binary-encounter-Bethe (BEB) theory on Hartree-Fock orbitals with an ωB97M-V threshold run on gaseous B(SiH3), name: (silyl)boron (remark: this method missed its lab check; a structure keeps a stray imaginary mode) finished: peak value of the total electron ionisation cross-section Q_ion = 7.03 Å²
HSE run on monoclinic HfO2, pair made of silicon incorporated on the hafnium sublattice and niobium incorporated on the hafnium sublattice, charge -2, spin 1/2, about C1 symmetry, nucleus: Hf with 7 O at 2.04 to 2.23 Å, 5.21 Å from the atom with the most spin (remark: may be spin-contaminated) finished: spin-up minus spin-down electron count in the atom's Voronoi cell = -0.009 electrons, Np↑ − Np↓ in the atom's PAW sphere = -0.001 electrons, d-projected spin magnetization within the atom's PAW sphere = -0.009 electrons
PBEsol ΔSCF on r2SCAN+rVV10 geometries run on Cu(111) (clean surface), C atom (bonded to 3 H and C; 3.5 Å above the adsorbate-free surface's top heavy atom; one of 3 alike) of intact adsorbed Si(OEt)4, at a coverage of 0.67/nm² (remark: not checked against measurements) finished: core-level C 1s binding-energy shift (relative to C bonded to 3 H and C in gaseous Si(OEt)4, after adding the adsorbate-free surface's work function) = -0.49 eV
r2SCAN+rVV10 run on HBr/a-InGaZnO4 (coverage 12.0 nm⁻², clean starting surface), 1.16 nm² surface cell (remark: a rebuilt layer, which a real surface needn't reach; from a provisional projection; one patch of a glass that a learned potential made) finished: back-bond strength as mean ICOHP before modification, In–O bonds that stay intact at surface In bonding to 1 added Br = -4.60 eV, back-bond strength as mean ICOHP after modification, intact In–O bonds of surface In bonded to 1 added Br = -4.66 eV
RPBE ΔSCF on r2SCAN+rVV10 geometries run on Mo(110) (clean surface), C atom (bonded to H, O and 2 C; one of 4 alike) of intact adsorbed Hf(OiPr)4, at a coverage of 0.65/nm² (remark: not checked against measurements) finished: core-level C 1s binding-energy shift (relative to C bonded to H, O and 2 C in gaseous Hf(OiPr)4, after adding the adsorbate-free surface's work function) = -0.88 eV
HSE06 on r2SCAN geometries run on non-crystalline In–Ga–Zn oxide with [In]:[Ga]:[Zn] = 2:1:2, In atom (bonded to 5 O at 2.02 to 2.42 Å), non-defective cell, melt-quench realization 7 (remark: such values missed their lab check, which had only other elements; a learned potential made the glass) finished: ¹¹⁵In NMR quadrupolar coupling parameter C_Q = 334 MHz
HSE06 ΔSCF on r2SCAN geometries run on zinc-blende CdTe (space group F-43m), Cl on Te's site next to In on Cd's site, charge 0, atom: Cl with 3 Cd at 2.75 to 2.76 Å and 1 In at 3.31 Å, part of the defect (remark: such values missed their lab check, which had only other elements) finished: ΔEB(Cl 2p) relative to Cl_Te (q = +1) = -0.56 eV
transition-state theory on HSE06-D3(BJ)//r2SCAN+rVV10 run on zinc blende ZnS(110), unpassivated, etch step CH3Cl(g) → CH3 (on 1 S) + Cl (on 1 Zn) (CH3Cl breaking its C-Cl bond), 1.22 nm² surface cell (remark: not checked against measurements) finished: log10(rate/s⁻¹) per free site, from the gas at 1 Torr and 25 °C = -7.7, log10(rate/s⁻¹) per free site, from the gas at 1 Torr and 250 °C = -3.6, log10(rate/s⁻¹) per free site, from the gas at 1 Torr and 600 °C = -1.2, base-10 logarithm of the forward rate constant in s⁻¹ at 25 °C, with the adsorbed state as the initial state = -6.6, base-10 logarithm of the forward rate constant in s⁻¹ at 250 °C, with the adsorbed state as the initial state = 1.4, base-10 logarithm of the forward rate constant in s⁻¹ at 600 °C, with the adsorbed state as the initial state = 5.6
GGA-PBEsol run on α-cristobalite SiO2(101) with 4.9 single silanols per nm², band of the Si-O stretch of OH bonded to Hf and Si (mixed with the Si-O stretch of OH bonded to Ga and Si; one mode per cell) at the reacting site after the step Ga-O-H* + HfCl4 → Ga-O-HfCl3* + HCl (earlier: GaMe3 binds at O-H and loses Me as CH4, then H2O replaces the grafted group's Me with OH, releasing CH4 (twice)), 1.6 nm² cell (remark: not checked against measurements; another conformer than in r2SCAN+rVV10; the product may have lower forms) finished: IIR per cell (E ⊥ surface) = 83 km/mol
PBE0-D3(BJ)/SMD//B3LYP-D4 run on H3PO4 attack on cluster-modeled low-k organosilicate (Si(CH3)F2-OSiH3) in water with Si-O bond rupture, 3 additional explicit H₂O, etchant at 1 mol L⁻¹, associative reaction path (remark: this method missed its lab check; in ωB97M-V/SMD it lies below a neighboring minimum, so is no barrier from that side) finished: ΔG(TS3, Si–O cleavage) vs. separated reactants at 25 °C = 61.7 kJ/mol
r²SCAN run on HfZrO4 (space group Pc), Al on Zr's site, net spin 1 μB at charge 0 and 0 μB at charge -1 (remark: the same atoms are lower as another defect; this method missed its lab check) finished: transition level ε(0/−1) measured from the VBM = 0.36 eV, transition level ε(0/−1) measured down from the CBM = 4.11 eV
r2SCAN+rVV10 run on amorphous AlN, reaction Al-N + H2S → Al-SH + H-N of one molecule with one Al-N bond, mean over 3 typical bonds (remark: this method missed its lab check on reaction energies; a learned potential made the glass; the search is unsure in glasses with a metal; many such bonds gave no path; at some sites the attacked bond doesn't fully break) finished: ΔE_rxn (vs. free molecule + empty glass, negative = favourable) = 3.87 eV
GGA-PBEsol run on hydroxylated α-Al2O3(0001) surface with 15.3 bridging OH groups per nm², band of the O-H stretch of OH bonded to Hf (3 modes per cell) at the reacting site before the step O-H* + O-Hf(OH)3* → (O)2Hf(OH)2* + H2O (earlier: HfCl4 binds at O-H and loses Cl as HCl, then H2O replaces the grafted group's Cl with OH, releasing HCl (three times)), cell area 1.4 nm² (remark: not checked against measurements; rough, from few k-points) finished: in-plane infrared intensity Ix + Iy per cell = 140 km/mol
RPBE//rev-vdW-DF2 run on Rh adatom bearing a cyclic CH2CHCHCHCHCH ligand on Rh(100) (remark: the same calculation in rev-vdW-DF2 missed its lab check; a bond is so stretched that an adsorbate may be little more than its pieces) finished: formation energy with Rh(s), CH4(g) and H2(g) as reference states = 7.09 eV
r2SCAN+rVV10 run on Si(100)-(2×1), with one NH2 and one H on each dimer, and every NH2 on the same side of the row, loss peak (mostly the symmetric N-H stretch of NH2 bonded to Si) in the infrared difference spectrum (after less before, reacting groups only, field normal to the surface, 20 cm-1 line width) of the step N-H* + Hf(NEtMe)4 → N-Hf(NEtMe)3* + HNEtMe, 1.2 nm² cell (remark: the product may have lower forms) finished: band position (harmonic approximation) = 3479 cm^-1
HISS run on a Si vacancy near the interface of SiO2 on Si(111), 4.7 Å into the Si from interface 2, at a site bonded to 4 Si, Fermi level at the VBM of Si, against Si (remark: one site in one model; not checked against measurements) finished: formation energy of the defect with charge q = +1 = 3.92 eV, formation energy of the defect with charge q = 0 = 4.10 eV, formation energy of the defect with charge q = -1 = 5.13 eV, formation energy of the defect with charge q = -2 = 6.81 eV